At the r²SCAN level, a (112̄0)-oriented surface of Al₂Cu₂Pt (P3m1) (6.1 Å thick) shows an average nearest-neighbor distance ⟨dNN⟩ of 2.462 Å, a slab thickness between the outermost nuclei of 4.257 Å and a shortest interatomic contact of 2.425 Å.

At the PBEsol level, a substitutional iridium impurity in hcp Ni (doped with 2.78% iridium) shows a DOS within ~0.4 eV of EF of 1.612 states/eV per atom, a spin polarisation in the vicinity of the Fermi level of -66.30 %, a M_tot per cell of 23.54 μ_B and a largest local magnetic moment (spin contribution) of 0.700 μ_B.

At the r²SCAN level, a (100)-oriented surface of Ni₃Co (Imm2) (7.3 Å thick) shows a DOS within ~0.2 eV of EF of 0.981 states/eV per atom, a spin polarisation in the vicinity of the Fermi level of -68.55 % and a largest local magnetic moment (spin contribution) of 2.161 μ_B.

When H4NCl (cubic, Pm-3m) is measured, the density is 1527 kg/m³, or 1.527 g/cm³ (293 K). According to HSE06, H₄NCl phase III has a unit-cell edge length a of 3.855 Å, a calculated density of 1.550 g/cm3, an average nearest-neighbor distance ⟨dNN⟩ of 1.244 Å and a mean Cl–neighbor distance (4 nearest neighbors) of 2.308 Å.

At the PET-OMAD-S (machine-learned potential) level, Mo₂As₃ (C2/m) shows a formation energy from the elements of -0.3 eV/atom.

At the rVV10 level, an indium atom occupying a tantalum lattice site in TaS₂ (R3̄m) (doped with 8.33% indium) (remark: doubtful: the cells may differ in a second way, such as a distortion that only some of them made, so their differences needn't come from the stated change) shows a DOS within ~0.4 eV of EF of 0.339 states/eV per atom.

According to LDA, a neutral indium antisite on the silver site in Ga₂InAg (P4/mmm) (32-atom host supercell, chemical potentials taken from the elemental phases) (remark: doubtful: it includes the strain energy of another functional's geometry) has a defect formation enthalpy ΔHf of 0.1 eV.

According to LDA (VWN), RuCrTa₂ (Fm3̄m) has a DOS within ~0.4 eV of EF of 0.453 states/eV per atom.

According to HSE06+D3(BJ), MoW₃SSe₇ (Cm) has a computed largest spacing between adjacent energy levels near the Fermi level of 1.422 eV and a computed highest occupied to lowest unoccupied eigenvalue gap of 1.422 eV.

According to HSE06, La3Y2LuO9 (P3m1) has a computed largest spacing between adjacent energy levels near the Fermi level of 5.249 eV and a computed highest occupied to lowest unoccupied eigenvalue gap of 5.249 eV.

At the PBEsol level, the (001) surface of SrLa4Se5 (I4/mmm) (15.1 Å film) shows an E_surf of 0.6 J/m^2.

At the TM level, MnK₂Cl₄Br₂ (I4/mmm) shows a largest local magnetic moment (spin contribution) of 2.888 μ_B.